First-principles data

thermal ALD of IrAl on Al/Ir-terminated IrAl(110) from Ir(Me-amd)(CO)2, then AlI3, then H2, doses: 10 Pa for 2 s then 100 Pa for 10 s then 100 Pa for 10 s, with 5 s purges, Me-amd: N,N'-dimethylacetamidinate by a mean-field microkinetic model on rev-vdW-DF2 (worse than guessing on published processes) (remark: this model missed its lab check; growth from the precursor alone may be false; the precursor already loosens a ligand as it lands; the model has no sink for the precursor's carbon, so any that stays limits growth; by-products leave only because the model's crowding weakens their binding; unlimited, CVD-like growth from an endless supply of gas, with solid C favoured) => net per-cycle Al growth at 200 °C 21 atoms/nm², net per-cycle Ir growth at 200 °C 21 atoms/nm², net per-cycle Al growth at 300 °C 970 atoms/nm², net per-cycle Ir growth at 300 °C 970 atoms/nm², net per-cycle Al growth at 400 °C 3200 atoms/nm², net per-cycle Ir growth at 400 °C 3200 atoms/nm²
thermal ALD of RuAl on Al-terminated RuAl(100) from Ru(acac)2(CO)2, then Al(CH3CH(CH2)CH3)3, doses: 10 Pa for 2 s then 100 Pa for 10 s, with 5 s purges, acac: acetylacetonate by a mean-field microkinetic model on RPBE//rev-vdW-DF2 (worse than guessing on published processes) (remark: this model missed its lab check; the model has no sink for the precursor's carbon, so any that stays limits growth; no growth of RuAl, with solid Al2O3 favoured; that may be false, as this functional puts deposition too far uphill) => net per-cycle Al growth at 300 °C 0.00 atoms/nm², net per-cycle Ru growth at 300 °C 0.00 atoms/nm², net per-cycle Al growth at 400 °C 0.00 atoms/nm², net per-cycle Ru growth at 400 °C 0.00 atoms/nm²
thermal ALD of Al3Ti on Al-terminated Al3Ti(110) from Ti(N(CH3)2)2Cl2, then AlI3, then H2, doses: 10 Pa for 2 s then 100 Pa for 10 s then 100 Pa for 10 s, with 5 s purges by a mean-field microkinetic model on RPBE//rev-vdW-DF2 (worse than guessing on published processes) (remark: this model missed its lab check; growth from the precursor alone may be false; the model has no sink for the precursor's carbon, so any that stays limits growth; saturation is unsure, as dense layers rebuild the surface; etching; that may be false, as this functional puts deposition too far uphill; the amount may depend on the film's assumed reach) => net per-cycle Al growth at 300 °C -11 atoms/nm², net per-cycle Ti growth at 300 °C -3.8 atoms/nm², net per-cycle Al growth at 400 °C -11 atoms/nm², net per-cycle Ti growth at 400 °C -3.8 atoms/nm²
NiAl thermal ALD on Al/Ni-terminated NiAl(110) using CpNi(NO) followed by Al(CH₃)₃, doses: 10 Pa for 2 s then 100 Pa for 10 s, with 5 s purges by a mean-field microkinetic model on RPBE//rev-vdW-DF2 (worse than guessing on published processes) (remark: this model missed its lab check; the model has no sink for the precursor's carbon, so any that stays limits growth; no growth of NiAl, with solid C favoured; that may be false, as this functional puts deposition too far uphill; the co-reactant alone keeps depositing its own metal; not yet steady) => net per-cycle Al growth at 400 °C 0.98 atoms/nm², net per-cycle Ni growth at 400 °C 0.00 atoms/nm²
thermal ALD of Al3Sc on Al/Sc-terminated Al3Sc(111) from ScBr3, then AlCl3, then H2, doses: 10 Pa for 2 s then 100 Pa for 10 s then 100 Pa for 10 s, with 5 s purges by a mean-field microkinetic model on rev-vdW-DF2 (worse than guessing on published processes) (remark: this model missed its lab check; saturation is unsure, as dense layers rebuild the surface; etching; that may be false, as this functional puts deposition too far uphill; the amount may depend on the film's assumed reach) => net per-cycle Al growth at 400 °C -11 atoms/nm², net per-cycle Sc growth at 400 °C -3.8 atoms/nm²
TiAl thermal ALD (Ti(C₆H₆)₂ → Al(CH₃)₃ → H₂) on Al-terminated gamma-TiAl(110), doses: 10 Pa for 2 s then 100 Pa for 10 s then 100 Pa for 10 s, with 5 s purges by a mean-field microkinetic model on r2SCAN+rVV10//rev-vdW-DF2 (worse than guessing on published processes) (remark: this model missed its lab check; the model has no sink for the precursor's carbon, so any that stays limits growth; saturation is unsure, as dense layers rebuild the surface; the slab's lower magnetic state isn't used; no growth of TiAl, with solid C favoured; that may be false, as this functional puts deposition too far uphill; not yet steady) => net per-cycle Al growth at 300 °C 0.34 atoms/nm², net per-cycle Ti growth at 300 °C 0.00 atoms/nm²
CoAl-on-CoAl(110) thermal ALD (Al/Co-terminated starting surface, Co(CH₂CHCH₂)(CO)₃ pulse then AlH(CH₃)₂ pulse), doses: 10 Pa for 2 s then 100 Pa for 10 s, with 5 s purges by a mean-field microkinetic model on RPBE//rev-vdW-DF2 (worse than guessing on published processes) (remark: this model missed its lab check; growth from the precursor alone may be false; the model has no sink for the precursor's carbon, so any that stays limits growth; the cycles deposit an excess of the co-reactant's metal, with solid C favoured; the co-reactant alone keeps depositing its own metal) => net per-cycle Al growth at 400 °C 40 atoms/nm², net per-cycle Co growth at 400 °C 0.00 atoms/nm²
thermal ALD of CuAl2 on Al-terminated θ-CuAl2(001) from Cu(P(CH3)3)(acac), then Al(C2H5)3, doses: 10 Pa for 2 s then 100 Pa for 10 s, with 5 s purges, acac: acetylacetonate by a mean-field microkinetic model on optB88-vdW//rev-vdW-DF2 (worse than guessing on published processes) (remark: this model missed its lab check; the precursor already loosens a ligand as it lands; the model has no sink for the precursor's carbon, so any that stays limits growth; saturation is unsure, as dense layers rebuild the surface; no growth of CuAl2, with solid Al2O3 favoured; that may be false, as this functional puts deposition too far uphill) => net per-cycle Al growth at 100 °C 0.00 atoms/nm², net per-cycle Cu growth at 100 °C 0.00 atoms/nm², net per-cycle Al growth at 200 °C 0.00 atoms/nm², net per-cycle Cu growth at 200 °C 0.00 atoms/nm²